Computed values

crystal	space group	case	method	result
CdRb4Br6(10-11) surface	#167	terminated by half a plane of Cd, with Br beneath	r²SCAN+rVV10	outward shift δz of outer Cd atoms with respect to mid-slab -0.64 Å
Yb2PbS4(110) surface	#62	terminated by S (out of Pb2S2), with Yb (out of YbS), half a plane of S, S (out of YbS), YbS, Pb2S (out of Pb2S2) and YbS beneath	r²SCAN+rVV10	outward shift δz of outer S atoms with respect to mid-slab -0.10 Å
Co4Fe3Ge(101) surface	#123	terminated by half a plane of FeGe, with 2 Co beneath	r2SCAN	outward shift δz of outer Fe atoms with respect to mid-slab -0.14 Å; outward shift δz of outer Ge atoms with respect to mid-slab -0.15 Å
Zr5CN4(10-11) surface	#166	terminated by half a plane of Zr, with N, Zr, N, Zr and C beneath	r2SCAN	outward shift δz of outer Zr atoms with respect to mid-slab -0.24 Å
LaCuO2	P63/mmc	(10-11) surface, ending in half a plane of La over O	r2SCAN	outward shift δz of outer La atoms with respect to mid-slab -0.23 Å
orthorhombic dinickel germanide(100) surface	-	Ni-terminated, with Ni and Ge beneath	r2SCAN	outward shift δz of outer Ni atoms with respect to mid-slab -0.28 Å
Al4IrGe(001) surface	#141	terminated by half a plane of Al, with IrGe beneath	r2SCAN	outward shift δz of outer Al atoms with respect to mid-slab -0.38 Å
ZrIrSn	P-62m	(10-10) surface, ending in Zr over Ir	r2SCAN	outward shift δz of outer Zr atoms with respect to mid-slab -0.26 Å
TlI	Cmcm	(111) surface, ending in Tl over I	r²SCAN+rVV10	outward shift δz of outer Tl atoms with respect to mid-slab -0.14 Å
ZnNi3La3(001) surface	#63	terminated by half a plane of LaNi, with La beneath	r2SCAN	outward shift δz of outer La atoms with respect to mid-slab -0.20 Å; outward shift δz of outer Ni atoms with respect to mid-slab -0.90 Å
LaAu3In4	P4/mmm	(100) surface, ending in half a plane of Au2In2 over LaAuIn2	r2SCAN	outward shift δz of outer Au atoms with respect to mid-slab -0.64 Å; outward shift δz of outer In atoms with respect to mid-slab -0.06 Å
Cr4AlNiS8(310) surface	#216	terminated by NiCrS2 (out of NiAlCr2S4), with half a plane of Cr2S4, AlCrS2 (out of NiAlCr2S4) and Cr2S4 beneath	r2SCAN	outward shift δz of outer S atoms with respect to mid-slab 0.06 Å; outward shift δz of outer Cr atoms with respect to mid-slab -0.23 Å; outward shift δz of outer Ni atoms with respect to mid-slab -0.55 Å